Relaxed structures from a DFT study of interstitial O near the interface of SiO2 on the polar faces of GaN

They can include metastable forms and reference structures, such as a clean host or a free molecule. Learned potentials proposed many of the starting structures, and made any amorphous part.

A periodic cell (Ga79H6N75O74Si33, charge +2), relaxed in r2SCAN:
267
Lattice="11.4786 0 0 -0.4415 11.4701 0 0.483 -0.349 25.1699" pbc="T T T"
N 2.312 8.861 0.414
N 8.466 7.217 0.491
N 4.6 11.118 0.594
N 9.389 4.186 0.701
N 6.242 4.886 0.723
N 3.23 5.74 0.693
N 0.134 6.516 0.659
N 5.418 8.016 0.673
N 1.897 0.466 0.835
N 1.047 3.452 0.789
N 10.715 9.566 0.819
N 7.728 10.359 0.839
N 10.332 1.179 0.883
N 7.188 1.924 0.875
N 4.124 2.721 0.952
Ga 11.186 4.754 1.221
Ga 8 5.455 1.197
Ga 1.895 7.079 1.226
Ga 10.258 7.74 1.229
Ga 4.079 9.352 1.197
Ga 3.724 0.884 1.335
Ga 7.202 8.554 1.314
Ga 1.035 10.095 1.298
Ga 6.76 0.11 1.373
Ga 8.974 2.397 1.362
Ga 2.783 4.001 1.407
Ga 4.999 6.214 1.355
Ga 0.574 1.706 1.478
Ga 5.887 3.193 1.511
Ga 9.462 10.887 1.484
N 11.237 4.749 3.191
N 8.052 5.504 3.22
N 1.917 7.062 3.222
N 10.251 7.773 3.236
N 4.099 9.322 3.208
N 6.755 0.121 3.339
N 3.679 0.894 3.324
N 2.788 3.983 3.348
N 4.996 6.26 3.304
N 7.198 8.532 3.279
N 1.021 10.076 3.27
N 0.583 1.686 3.409
N 8.949 2.428 3.356
N 5.878 3.195 3.432
N 9.419 10.851 3.416
Ga 9.439 4.248 3.557
Ga 3.222 5.779 3.925
Ga 0.145 6.542 3.854
Ga 8.512 7.255 3.933
Ga 5.416 8.054 3.914
Ga 2.356 8.829 3.91
Ga 10.745 9.542 3.935
Ga 4.542 11.08 3.946
Ga 1.912 0.38 3.954
Ga 10.292 1.175 4.009
Ga 7.185 1.897 3.998
Ga 4.091 2.677 3.987
Ga 1.026 3.477 3.955
Ga 6.315 4.997 3.972
Ga 7.636 10.315 3.963
O 9.914 4.444 5.444
N 1.878 0.384 5.916
N 7.1 1.852 5.944
N 4.086 2.676 5.945
N 1.065 3.446 5.902
N 6.234 5.001 5.933
N 3.213 5.767 5.886
N 0.181 6.581 5.851
N 8.495 7.254 5.914
N 5.42 8.05 5.9
N 2.355 8.854 5.882
N 10.742 9.544 5.897
N 7.629 10.318 5.928
N 4.518 11.077 5.916
N 10.277 1.157 5.968
N 8.911 4.098 6.267
Ga 1.941 7.089 6.508
Ga 10.265 7.784 6.545
Ga 6.709 0.075 6.584
Ga 3.637 0.882 6.56
Ga 0.59 1.674 6.572
Ga 8.839 2.224 6.63
Ga 5.843 3.2 6.576
Ga 2.808 3.982 6.56
Ga -0.017 4.831 6.573
Ga 4.935 6.295 6.588
Ga 7.178 8.557 6.582
Ga 4.106 9.313 6.581
Ga 1.006 10.086 6.578
Ga 9.414 10.791 6.551
Ga 7.859 5.635 6.737
N 11.123 4.716 8.448
N 1.915 7.045 8.438
N 6.743 0.124 8.541
N 3.631 0.895 8.513
N 0.593 1.667 8.526
N 8.892 2.406 8.535
N 5.831 3.224 8.521
N 2.705 4.007 8.504
N 10.243 7.792 8.498
N 7.183 8.556 8.549
N 9.423 10.799 8.501
N 4.964 6.27 8.553
N 4.115 9.308 8.554
N 1.004 10.088 8.558
N 7.975 5.534 8.656
Ga 0.141 6.537 9.02
Ga 10.279 1.141 9.054
Ga 4.034 2.716 9.088
Ga 9.341 4.215 9.121
Ga 1.9 0.392 9.247
Ga 7.116 1.926 9.187
Ga 0.967 3.445 9.211
Ga 3.192 5.77 9.197
Ga 5.445 8.027 9.233
Ga 2.326 8.799 9.159
Ga 10.739 9.536 9.228
Ga 7.66 10.338 9.193
Ga 4.524 11.12 9.154
Ga 6.212 4.974 9.308
Ga 8.497 7.308 9.258
N 10.222 1.175 10.92
N 0.215 6.515 10.877
N 3.974 2.754 10.968
N 7.104 1.951 11.12
N 9.348 4.202 11.059
N 3.216 5.758 11.124
N 2.364 8.794 11.106
N 7.729 10.362 11.137
N 4.519 11.145 11.132
N 0.884 3.425 11.221
N 8.502 7.273 11.216
N 5.473 8.046 11.248
N 1.917 0.406 11.295
N 6.194 4.945 11.294
N 10.78 9.48 11.264
Ga 4.118 9.338 11.525
Ga 11.089 4.837 11.625
Ga 6.786 0.151 11.737
Ga 0.422 1.563 11.747
Ga 8.907 2.417 11.687
Ga 10.341 7.589 11.716
Ga 9.521 10.896 11.715
Ga 3.738 1.044 11.778
Ga 5.7 3.112 11.783
Ga 2.706 3.99 11.81
Ga 8.005 5.444 11.786
Ga 1.883 7.001 11.788
Ga 7.256 8.615 11.925
Ga 1.083 10.037 11.934
Ga 4.905 6.267 11.996
O 10.629 6.046 13.064
O 10.965 0.342 13.197
O 4.867 2.03 13.224
H 2.706 3.924 13.336
H 1.668 6.92 13.304
O 8.934 1.99 13.443
O 6.632 -0.186 13.468
O 8.191 5.277 13.564
O 7.398 8.925 13.71
O 1.463 9.776 13.671
O 4.802 6.371 13.808
Si 9.82 0.934 14.279
Si 9.603 5.572 14.263
Si 7.072 10.345 14.436
O 8.505 11.111 14.74
Si 4.957 2.423 14.835
O 6.056 3.636 14.867
O 3.14 8.068 14.881
O 3.563 10.632 14.947
O 10.158 4.242 14.957
Si 2.386 9.501 14.953
Si 3.92 6.67 15.134
O 3.504 2.911 15.336
O 2.806 5.479 15.309
O 9.621 6.832 15.273
O 10.577 1.679 15.488
O 0.984 3.491 15.696
O 6.106 10.236 15.741
O 5.437 1.195 15.752
Si 2.49 4.02 15.945
Si 10.895 3.206 15.955
O 7.364 5.855 16.017
Si 4.736 11.076 15.988
Si 6.775 4.326 16.16
O 1.545 9.58 16.311
Si 8.514 6.955 16.439
O 4.765 6.798 16.545
O 8.19 8.535 16.648
O 7.905 3.309 16.698
O 10.505 9.878 16.846
O 5.614 4.456 17.288
O 10.346 3.367 17.483
O 2.638 4.123 17.524
Si 0.493 9.601 17.513
Si 9.027 9.659 17.486
O 4.206 10.804 17.487
O 8.117 10.985 17.671
Si 5.266 5.944 17.86
O 9.114 6.476 17.862
Si 8.812 3.214 18.051
O 0.527 8.173 18.297
O 0.903 10.8 18.54
O 6.602 6.444 18.678
O 8.57 1.828 18.824
Si 2.749 4.878 18.93
O 4.067 5.829 18.93
Si 4.871 -0.164 19.012
Si 8.007 0.324 18.981
O 9.384 9.204 19.007
O 6.414 0.286 19.12
O 8.343 4.371 19.094
Si 8.132 5.98 19.058
O 1.459 5.811 19.205
O 3.982 1.172 19.27
Si 0.995 7.311 19.59
O 2.9 3.67 19.972
O 4.031 10.068 20.006
Si 1.185 -0.129 20.066
O 2.27 8.058 20.247
O 1.631 1.414 20.281
Si 3.11 2.106 20.275
O 8.138 11.083 20.33
Si 9.425 10.113 20.357
O 8.599 6.63 20.456
O 10.689 11.109 20.501
O 11.238 7.148 20.649
Si 2.872 9.395 20.928
O 1.685 10.484 21.063
Si 9.773 7.377 21.281
O 9.468 8.958 21.477
O 3.94 2.182 21.665
O 5.405 0.055 22.304
O 3.269 8.969 22.462
Si 4.834 1.476 22.778
O 9.684 6.758 22.813
O 5.741 8.96 23.395
O 4.926 4.462 23.476
O 2.333 5.043 23.535
O 1.14 7.66 23.457
O 6.044 2.245 23.556
O 9.78 2.211 23.631
O 8.379 4.413 23.63
O 11.085 4.573 23.553
O 6.987 6.553 23.641
O 1.144 1.199 23.714
O 7.797 -0.239 23.806
O 4.292 6.905 23.776
O 8.31 8.638 23.821
Si 2.3 8.714 23.75
O 9.925 10.638 23.814
Ga 5.612 10.697 23.765
O 3.73 0.989 23.933
Ga 6.614 4.019 23.934
Ga 0.771 5.92 23.852
Si 8.541 7.057 23.914
O 1.619 10.195 23.871
Si 9.803 3.756 24.028
Ga 10.882 0.875 24.062
Si 3.783 5.381 24.06
Si 5.749 7.556 24.066
Si 2.322 0.27 24.239
Si 8.454 10.169 24.231
H 1.566 3.011 24.938
H 7.624 1.534 25.018
H 11.141 9.343 24.971
H 4.696 2.391 25.106

A periodic cell (Ga79H6N75O74Si33, charge +2), relaxed in r2SCAN:
267
Lattice="11.4786 0 0 -0.4415 11.4701 0 0.483 -0.349 25.1699" pbc="T T T"
N 2.309 8.856 0.425
N 8.474 7.233 0.47
N 4.601 11.12 0.599
N 9.416 4.17 0.662
N 3.216 5.74 0.695
N 0.122 6.486 0.692
N 5.416 8.027 0.661
N 1.896 0.468 0.837
N 1.024 3.471 0.839
N 6.259 4.891 0.763
N 10.718 9.576 0.815
N 7.729 10.358 0.837
N 10.322 1.194 0.893
N 7.216 1.918 0.875
N 4.099 2.721 0.942
Ga 8.067 5.451 1.145
Ga 1.878 7.075 1.242
Ga 10.268 7.75 1.224
Ga 4.074 9.355 1.202
Ga 3.719 0.879 1.339
Ga 11.142 4.746 1.338
Ga 4.978 6.235 1.313
Ga 7.203 8.555 1.304
Ga 1.037 10.097 1.301
Ga 6.765 0.109 1.376
Ga 8.99 2.436 1.419
Ga 2.768 4.006 1.425
Ga 0.571 1.707 1.485
Ga 5.875 3.149 1.455
Ga 9.461 10.897 1.48
N 8.155 5.527 3.143
N 1.907 7.053 3.239
N 10.272 7.794 3.226
N 4.1 9.316 3.22
N 6.755 0.128 3.344
N 3.683 0.894 3.326
N 11.172 4.73 3.305
N 4.979 6.267 3.281
N 7.191 8.536 3.272
N 1.032 10.078 3.271
N 0.585 1.682 3.413
N 8.954 2.449 3.383
N 5.869 3.185 3.403
N 2.778 3.982 3.366
N 9.419 10.853 3.411
Ga 6.377 5.007 3.563
Ga 9.407 4.245 3.93
Ga 3.212 5.774 3.938
Ga 0.129 6.533 3.884
Ga 8.534 7.285 3.9
Ga 5.419 8.048 3.917
Ga 2.352 8.822 3.921
Ga 10.754 9.556 3.93
Ga 1.913 0.38 3.954
Ga 10.291 1.174 4.016
Ga 7.197 1.907 3.997
Ga 4.081 2.679 3.989
Ga 1.01 3.473 3.984
Ga 7.639 10.319 3.961
Ga 4.546 11.081 3.951
O 6.857 5.194 5.459
N 1.869 0.369 5.914
N 7.168 1.909 5.946
N 1.007 3.443 5.925
N 9.442 4.231 5.9
N 3.142 5.767 5.896
N 0.107 6.528 5.872
N 8.556 7.335 5.884
N 5.416 8.032 5.909
N 2.346 8.832 5.897
N 10.755 9.583 5.892
N 7.63 10.309 5.925
N 4.541 11.088 5.926
N 10.271 1.166 5.969
N 4.011 2.634 5.951
N 5.821 4.855 6.24
Ga 8.937 2.453 6.546
Ga 11.207 4.723 6.537
Ga 1.854 7.062 6.515
Ga 10.307 7.843 6.544
Ga 9.407 10.822 6.549
Ga 6.757 0.101 6.576
Ga 3.609 0.842 6.571
Ga 0.58 1.661 6.572
Ga 2.737 3.979 6.569
Ga 8.367 5.604 6.642
Ga 7.182 8.539 6.583
Ga 4.103 9.325 6.582
Ga 1.011 10.083 6.588
Ga 5.763 2.991 6.65
Ga 4.781 6.395 6.689
N 1.907 7.047 8.448
N 6.754 0.126 8.534
N 3.622 0.884 8.523
N 0.595 1.661 8.531
N 8.907 2.447 8.471
N 2.703 4.003 8.52
N 11.133 4.711 8.483
N 8.024 5.503 8.531
N 10.248 7.797 8.497
N 7.18 8.545 8.547
N 9.423 10.802 8.499
N 5.813 3.178 8.572
N 4.935 6.288 8.624
N 4.116 9.312 8.556
N 1.003 10.085 8.567
Ga 10.259 1.161 9.031
Ga 0.138 6.521 9.019
Ga 4.005 2.7 9.109
Ga 7.173 1.915 9.175
Ga 0.954 3.443 9.211
Ga 9.368 4.2 9.151
Ga 6.241 4.971 9.235
Ga 3.16 5.763 9.223
Ga 8.499 7.292 9.225
Ga 2.326 8.798 9.165
Ga 10.735 9.542 9.232
Ga 7.668 10.331 9.186
Ga 4.533 11.125 9.154
Ga 1.889 0.386 9.26
Ga 5.447 8.051 9.262
N 10.22 1.18 10.905
N 0.211 6.521 10.881
N 3.966 2.756 10.987
N 7.12 1.946 11.108
N 9.346 4.202 11.075
N 2.365 8.801 11.113
N 7.731 10.358 11.129
N 4.525 11.149 11.132
N 0.883 3.424 11.241
N 6.207 4.949 11.243
N 3.203 5.764 11.154
N 8.496 7.262 11.185
N 1.919 0.406 11.306
N 5.473 8.057 11.263
N 10.776 9.482 11.267
Ga 4.116 9.347 11.542
Ga 11.09 4.843 11.63
Ga 6.793 0.149 11.732
Ga 8.917 2.411 11.694
Ga 10.334 7.592 11.704
Ga 9.523 10.905 11.704
Ga 3.741 1.036 11.79
Ga 0.412 1.556 11.752
Ga 5.715 3.113 11.752
Ga 2.696 3.987 11.807
Ga 8.004 5.443 11.783
Ga 1.871 7.016 11.796
Ga 7.265 8.615 11.919
Ga 1.077 10.038 11.942
Ga 4.92 6.266 11.979
O 10.618 6.05 13.064
O 10.969 0.344 13.195
O 4.889 2.026 13.214
H 2.738 3.946 13.343
H 1.646 6.945 13.314
O 8.93 1.983 13.449
O 6.198 11.275 13.463
O 8.177 5.29 13.563
O 7.414 8.918 13.705
O 1.459 9.768 13.677
O 4.823 6.353 13.793
Si 9.824 0.928 14.277
Si 9.594 5.574 14.26
Si 7.081 10.338 14.431
O 8.512 11.104 14.74
Si 4.965 2.419 14.824
O 6.06 3.634 14.867
O 10.147 4.238 14.949
O 3.163 8.064 14.853
Si 2.394 9.49 14.948
O 3.565 10.628 14.943
Si 3.933 6.663 15.112
O 3.502 2.91 15.306
O 2.807 5.474 15.27
O 9.621 6.829 15.274
O 10.58 1.678 15.486
O 5.431 1.192 15.749
O 0.98 3.497 15.681
O 6.11 10.232 15.734
Si 10.891 3.207 15.948
Si 2.489 4.019 15.922
O 7.366 5.851 16.02
Si 4.739 11.07 15.984
Si 6.779 4.321 16.16
O 1.562 9.551 16.313
Si 8.516 6.955 16.439
O 4.763 6.78 16.531
O 8.194 8.535 16.645
O 7.909 3.304 16.695
O 10.516 9.872 16.838
O 5.619 4.447 17.29
O 10.349 3.369 17.478
O 2.648 4.138 17.498
Si 0.502 9.588 17.508
Si 9.037 9.659 17.479
O 4.212 10.794 17.483
O 8.13 10.987 17.665
Si 5.269 5.937 17.854
O 9.117 6.476 17.861
Si 8.816 3.212 18.05
O 0.526 8.162 18.294
O 0.916 10.79 18.532
O 6.602 6.443 18.671
O 8.57 1.827 18.822
Si 2.753 4.875 18.916
O 4.068 5.828 18.922
Si 4.878 -0.18 19.011
Si 8.014 0.32 18.977
O 9.39 9.202 19
O 6.422 0.269 19.115
O 8.345 4.371 19.09
Si 8.133 5.98 19.055
O 1.46 5.8 19.195
O 3.995 1.159 19.27
Si 0.995 7.299 19.585
O 2.909 3.657 19.945
O 4.032 10.053 20.005
Si 1.194 -0.136 20.058
O 2.271 8.046 20.24
O 1.643 1.405 20.275
Si 3.122 2.098 20.27
Si 9.433 10.112 20.349
O 8.145 11.08 20.326
O 8.595 6.634 20.45
O 10.695 11.111 20.485
O 11.238 7.136 20.642
Si 2.871 9.381 20.927
O 1.685 10.473 21.058
Si 9.776 7.376 21.274
O 9.483 8.959 21.469
O 3.951 2.191 21.659
O 5.402 0.053 22.299
O 3.254 8.949 22.461
Si 4.837 1.475 22.775
O 9.675 6.763 22.804
O 5.728 8.965 23.381
O 4.931 4.46 23.504
O 11.074 4.582 23.497
O 2.331 5.029 23.537
O 1.131 7.642 23.493
O 6.047 2.239 23.56
O 9.785 2.209 23.582
O 8.378 4.408 23.647
O 6.985 6.56 23.636
O 1.14 1.202 23.728
O 7.794 -0.23 23.811
O 4.288 6.901 23.777
Si 2.29 8.704 23.756
O 8.297 8.653 23.801
O 9.926 10.646 23.823
Ga 5.611 10.701 23.762
O 3.727 0.988 23.925
Ga 6.618 4.006 23.933
Ga 0.766 5.894 23.884
Si 8.537 7.075 23.902
O 1.622 10.192 23.873
Si 9.818 3.747 24.005
Ga 10.874 0.887 24.074
Si 3.776 5.379 24.063
Si 5.744 7.562 24.052
Si 2.32 0.27 24.241
Si 8.453 10.178 24.229
H 7.687 1.516 25.018
H 1.52 3.065 24.985
H 11.146 9.356 24.968
H 4.634 2.389 25.095

A periodic cell (Ga79H6N75O74Si33), relaxed in r2SCAN:
267
Lattice="11.4786 0 0 -0.4415 11.4701 0 0.483 -0.349 25.1699" pbc="T T T"
N 2.31 8.855 0.428
N 8.475 7.233 0.471
N 4.601 11.121 0.602
N 9.412 4.174 0.65
N 6.262 4.889 0.728
N 3.224 5.737 0.696
N 0.125 6.486 0.697
N 5.42 8.026 0.666
N 1.897 0.469 0.842
N 1.026 3.473 0.845
N 10.719 9.578 0.817
N 7.728 10.36 0.835
N 10.323 1.198 0.898
N 7.217 1.921 0.873
N 4.108 2.725 0.948
Ga 8.057 5.447 1.178
Ga 10.267 7.748 1.238
Ga 4.079 9.354 1.216
Ga 11.137 4.744 1.347
Ga 4.994 6.22 1.331
Ga 1.886 7.068 1.258
Ga 7.205 8.553 1.318
Ga 1.038 10.097 1.313
Ga 6.765 0.117 1.387
Ga 3.724 0.887 1.356
Ga 8.988 2.444 1.427
Ga 2.775 4.005 1.441
Ga 0.572 1.71 1.497
Ga 5.885 3.168 1.471
Ga 9.46 10.898 1.489
N 8.136 5.523 3.13
N 1.908 7.05 3.241
N 10.268 7.794 3.227
N 4.098 9.318 3.221
N 6.755 0.126 3.348
N 3.683 0.896 3.332
N 11.169 4.73 3.306
N 4.98 6.271 3.274
N 7.193 8.537 3.276
N 1.029 10.077 3.274
N 0.585 1.681 3.418
N 8.955 2.452 3.384
N 5.875 3.177 3.391
N 2.782 3.981 3.372
N 9.417 10.855 3.414
Ga 6.347 5.002 3.731
Ga 9.39 4.259 3.941
Ga 0.127 6.532 3.894
Ga 8.524 7.264 3.912
Ga 5.418 8.042 3.924
Ga 2.35 8.818 3.929
Ga 10.749 9.553 3.939
Ga 1.915 0.381 3.965
Ga 10.287 1.18 4.024
Ga 7.194 1.913 4.007
Ga 4.096 2.688 4.019
Ga 1.012 3.477 3.993
Ga 3.224 5.77 3.967
Ga 7.636 10.317 3.971
Ga 4.544 11.082 3.961
O 6.968 5.216 5.482
N 1.859 0.362 5.918
N 1.005 3.439 5.925
N 9.466 4.23 5.904
N 5.646 4.808 5.933
N 3.09 5.779 5.905
N 0.093 6.537 5.875
N 8.569 7.351 5.889
N 5.41 8.021 5.905
N 2.34 8.835 5.898
N 10.752 9.589 5.895
N 7.62 10.314 5.93
N 4.537 11.077 5.931
N 10.264 1.166 5.972
N 7.156 1.921 5.95
N 3.987 2.602 5.963
Ga 8.928 2.467 6.539
Ga 11.209 4.725 6.535
Ga 1.842 7.063 6.519
Ga 10.299 7.846 6.543
Ga 9.399 10.823 6.547
Ga 6.747 0.119 6.573
Ga 3.602 0.838 6.573
Ga 0.577 1.663 6.568
Ga 5.746 3.076 6.616
Ga 2.739 3.978 6.561
Ga 8.343 5.598 6.641
Ga 4.805 6.315 6.635
Ga 7.178 8.529 6.572
Ga 4.105 9.304 6.579
Ga 1.006 10.082 6.584
N 6.752 0.123 8.535
N 3.621 0.878 8.528
N 0.592 1.659 8.53
N 8.906 2.446 8.47
N 2.706 4.002 8.511
N 11.136 4.711 8.484
N 8.026 5.502 8.54
N 1.905 7.047 8.451
N 10.25 7.797 8.502
N 7.18 8.544 8.543
N 9.42 10.802 8.501
N 5.82 3.177 8.554
N 4.945 6.288 8.588
N 4.113 9.309 8.558
N 1.001 10.082 8.566
Ga 10.254 1.164 9.023
Ga 0.142 6.518 9.018
Ga 4.016 2.705 9.095
Ga 9.368 4.201 9.142
Ga 4.532 11.12 9.144
Ga 1.887 0.384 9.248
Ga 7.159 1.925 9.159
Ga 0.964 3.447 9.199
Ga 6.231 4.968 9.202
Ga 3.176 5.764 9.214
Ga 8.497 7.288 9.216
Ga 5.443 8.03 9.236
Ga 2.322 8.791 9.161
Ga 10.733 9.539 9.223
Ga 7.661 10.328 9.175
N 10.216 1.174 10.902
N 0.21 6.515 10.881
N 3.96 2.749 10.977
N 7.117 1.942 11.104
N 9.341 4.197 11.074
N 3.199 5.753 11.136
N 2.361 8.791 11.111
N 7.727 10.354 11.126
N 4.522 11.142 11.131
N 0.881 3.419 11.223
N 6.202 4.947 11.235
N 8.494 7.259 11.187
N 1.913 0.397 11.302
N 5.472 8.049 11.255
N 10.776 9.478 11.266
Ga 4.112 9.334 11.513
Ga 11.091 4.834 11.613
Ga 6.788 0.147 11.719
Ga 0.416 1.562 11.723
Ga 8.91 2.407 11.683
Ga 5.706 3.111 11.725
Ga 10.335 7.585 11.686
Ga 9.523 10.899 11.691
Ga 3.733 1.036 11.766
Ga 2.693 3.987 11.824
Ga 7.996 5.436 11.771
Ga 1.874 6.995 11.813
Ga 7.259 8.61 11.906
Ga 1.081 10.027 11.933
Ga 4.903 6.254 11.961
O 10.616 6.031 13.061
O 10.959 0.328 13.195
O 4.881 2.035 13.219
H 2.689 3.917 13.347
H 1.644 6.942 13.319
O 8.94 1.993 13.449
O 6.651 -0.17 13.462
O 8.168 5.291 13.562
O 7.415 8.931 13.699
O 1.467 9.777 13.677
O 4.809 6.353 13.79
Si 9.589 5.57 14.247
Si 9.827 0.928 14.268
Si 7.082 10.35 14.42
Si 4.964 2.423 14.82
O 8.508 11.116 14.761
O 6.062 3.637 14.874
O 3.183 8.081 14.887
Si 2.4 9.497 14.945
O 10.13 4.245 14.972
O 3.56 10.646 14.954
Si 3.941 6.669 15.117
O 3.514 2.911 15.342
O 2.821 5.49 15.328
O 9.618 6.83 15.265
O 10.588 1.679 15.481
O 0.981 3.51 15.684
O 6.111 10.236 15.728
O 5.442 1.2 15.753
Si 10.895 3.208 15.943
Si 2.495 4.024 15.934
O 7.371 5.847 16.029
Si 4.746 11.08 15.981
Si 6.78 4.318 16.162
O 1.56 9.559 16.311
Si 8.521 6.953 16.433
O 4.793 6.792 16.532
O 8.197 8.533 16.649
O 7.909 3.301 16.704
O 10.516 9.877 16.843
O 5.625 4.447 17.299
O 10.355 3.357 17.481
O 2.629 4.107 17.519
Si 0.506 9.593 17.506
Si 9.036 9.661 17.478
O 4.227 10.8 17.486
O 8.128 10.988 17.671
Si 5.275 5.941 17.85
O 9.122 6.477 17.858
Si 8.822 3.211 18.05
O 0.526 8.166 18.295
O 0.922 10.795 18.53
O 6.607 6.441 18.678
O 8.573 1.828 18.829
Si 2.755 4.868 18.919
O 4.067 5.827 18.912
Si 4.88 -0.177 19.015
Si 8.016 0.321 18.984
O 9.389 9.205 19
O 6.426 0.271 19.128
O 8.357 4.373 19.091
Si 8.141 5.982 19.055
O 1.464 5.802 19.197
O 3.999 1.164 19.268
Si 1 7.302 19.586
O 2.919 3.664 19.963
O 4.031 10.052 20.001
Si 1.203 -0.132 20.058
O 2.276 8.051 20.232
O 1.654 1.407 20.275
Si 3.136 2.102 20.282
Si 9.442 10.114 20.35
O 8.152 11.081 20.329
O 8.604 6.641 20.445
O 10.7 11.118 20.473
O 11.242 7.136 20.64
Si 2.877 9.38 20.936
O 1.686 10.469 21.054
Si 9.782 7.375 21.283
O 9.501 8.962 21.466
O 3.971 2.187 21.66
O 5.367 0.031 22.317
O 3.255 8.933 22.458
Si 4.847 1.467 22.79
O 9.672 6.765 22.805
O 5.733 8.964 23.386
O 4.932 4.467 23.486
O 11.072 4.596 23.489
O 2.337 5.039 23.534
O 1.135 7.646 23.494
O 6.061 2.231 23.557
O 9.808 2.218 23.56
O 8.376 4.395 23.609
O 6.989 6.569 23.634
O 1.139 1.191 23.723
O 7.796 -0.235 23.797
O 4.289 6.906 23.783
Si 2.3 8.701 23.77
O 8.314 8.658 23.793
Ga 5.611 10.701 23.773
O 9.925 10.655 23.818
O 3.716 1.021 23.936
Ga 6.616 3.996 23.941
Ga 0.772 5.895 23.905
Si 8.539 7.079 23.913
O 1.649 10.198 23.867
Si 9.815 3.754 23.999
Ga 10.874 0.894 24.092
Si 3.785 5.378 24.068
Si 5.746 7.563 24.065
Si 8.455 10.182 24.234
Si 2.326 0.276 24.251
H 7.684 1.52 25.017
H 1.526 3.065 24.991
H 11.147 9.355 24.971
H 4.64 2.393 25.101
